Crystal; Space group; Case; Functional; Remark; Result
short-circuited Ru/wz-GaN/Ru heterostructure with all layers (0001)-oriented; -; 8 cation planes thick, hcp Ru strained to fit the film, abrupt single-domain model; RPBE on r²SCAN+rVV10 geometries; not checked against measurements; out-of-plane electric field in the film (negative if it opposes the polarization) 2.9 MV/cm
formation of W(HCOO)(OH)Cl2 from WO2Cl2 and HCHO via gas-phase addition; -; -; PBE0-D3(BJ)//ωB97X-D3(BJ); "not checked against measurements; strong spin-orbit coupling is left out"; transition-state enthalpy at 298 K (relative to the separated reactants, singlet path, step 2 of 2) 184.5 kJ/mol
bixbyite In2O3; Ia-3, No. 206; point defect N_O, charge 0, spin 1/2, about C1 symmetry, nucleus: In with 1 N at 2.13 Å and 5 O at 2.17 to 2.25 Å, 2.13 Å from the atom with the most spin; HSE06; -; "quadrupole coupling eQVzz/h of ¹¹⁵In -200 MHz; field-gradient asymmetry η 0.52; net spin on the atom (in its Voronoi cell) -0.007 electrons; net s spin on the atom (in its PAW sphere) -0.007 electrons; net p spin on the atom (in its PAW sphere) -0.006 electrons; net d spin on the atom (in its PAW sphere) 0.002 electrons"
AlCl3 adsorbed on tetragonal SrTiO3(001) with a hydroxylated SrO termination carrying 3.3 OH shared between two Sr atoms and 3.3 lattice OH per square nanometre; -; molecular adsorption, coverage 0.83 nm⁻²; r²SCAN+rVV10; "not checked against measurements; the real surface's reconstruction is left out; the surface is metastable, as it has a lower form"; adsorption energy (against half a free Al2Cl6 molecule) -3.60 eV
a-Al2O3 (7.2 OH/nm²); -; "C atom (in a molecule with no bond to the surface; bonded to 2 O and C) of intact adsorbed CF3COOH, surface concentration Γ = 0.90 nm⁻²"; PBEsol ΔSCF on r²SCAN+rVV10 geometries; "not checked against measurements; one small patch, and a learned potential made the glass; the surface is metastable, as it has a lower form; at best metastable, as a reacted form is lower; less sure, as electrons probably drifted into a level that the hole pulls down"; core-level C 1s binding-energy shift (relative to C bonded to 2 O and C in gaseous CF3COOH) -1.84 eV
vacant O site near the interface of (001)-oriented monoclinic HfO2 on amorphous SiO2; -; within monoclinic HfO2, 0.2 Å away from interface no. 1; HSE06; "one site in one model; this method missed its lab check"; "transition level above valence band of monoclinic HfO2 (0/-1) 5.32 eV; transition level above valence band of monoclinic HfO2 (-1/-2) 5.57 eV"
hydroxylated monoclinic HfO2(-111) surface (2.3 terminal OH/nm², 2.3 bridging OH/nm²); -; "C atom (bonded to 3 H and O; one of 4 alike) of intact adsorbed Hf(OMe)4, surface concentration Γ = 0.76 nm⁻²"; PBEsol ΔSCF on r²SCAN+rVV10 geometries; "its lab check passed, but had no case like this; a bond of the surface opens"; core-level C 1s binding energy (from the vacuum level of the adsorbate-free surface, calibrated to one measured line) 291.07 eV
Ta3N5; Cmcm, No. 63; point defect B_Ta, 8f Wyckoff site, 6 N neighbours at a mean 2.09 Å, elemental reservoirs; r²SCAN with HSE06 band edges; not checked against measurements; "formation energy with Fermi level in mid gap 4.28 eV; most stable charge with Fermi level in mid gap 4 e"
gas-phase dissociation Hf(vinyl)4 → Hf(vinyl)3 + C2H3; -; -; PBE0-D3(BJ)//ωB97X-D3(BJ); not checked against measurements; bond dissociation energy at 0 K 3.57 eV
InGaZnO4 (amorphous, quench rate = 270 K/ps); -; O atom (bonded to 2 In and 1 Ga at 1.84 to 2.22 Å), undefected host, quenched structure no. 6; LAK on r²SCAN geometries; "such values missed their lab check; a learned potential made the glass"; quadrupole coupling C_Q of ¹⁷O 5.64 MHz
S-site Zr in free-standing 1T-ZrS2 single layer; -; -; dielectric-dependent range-separated hybrid r²SCAN; "the same atoms are lower as another defect; such values missed their lab check"; "transition level above valence band (+1/0) 2.16 eV; transition level below conduction band (+1/0) 0.69 eV; transition level relative to the vacuum level (+1/0) -5.34 eV; transition level above valence band (0/-1) 2.32 eV; transition level below conduction band (0/-1) 0.54 eV; transition level relative to the vacuum level (0/-1) -5.19 eV"
MoCl4(g) + 2 CH3OH(g) → Mo(s) + 2 HCHO(g) + 4 HCl(g); -; -; ωB97M-V with measured sublimation enthalpies; this method missed its lab check; reaction enthalpy at 298 K 1.43 eV
polar orthorhombic (Pca21) ZrO2 with La on 6.25% of the cation sites and Nb on 6.25% of the cation sites; -; (001) film at +2% biaxial strain, one quasi-random Zr28La2Nb2O64 cell; r²SCAN+rVV10; -; "mean Bader charge of La 2.16 e; mean Bader charge of Zr 2.69 e; mean Bader charge of Nb 2.86 e; mean Bader charge of O -1.33 e"
HNEt2 adsorbed on bare Cu(111); -; coverage 1.14 per nm², intact; vdW-DF2; -; shortest bond from adsorbate N to surface Cu 2.30 Å
clean NiSi(010) slab (Miller indices referred to the Pnma cell with b shortest); -; C atom (bonded to H and 2 C) of intact adsorbed benzene, surface concentration Γ = 0.89 nm⁻²; r²SCAN+rVV10; "the thin slab distorts; the surface is metastable, as it has a lower form"; "bond length C-H 1.09 Å; shortest bond length C-C 1.41 Å; longest bond length C-C 1.42 Å; height above the adsorbate-free surface's top heavy atom 2.1 Å"
SiCl3I adsorbed on Ru/Si-terminated CsCl-type RuSi(110); -; -; rev-vdW-DF2; -; "zero-point energy change on adsorption 0.01 eV; net Bader charge on the adsorbate 0.05 e; work function change on adsorption (one adsorbate per 0.97 nm²) -0.67 eV; highest harmonic wavenumber of the adsorbate 581 cm-1"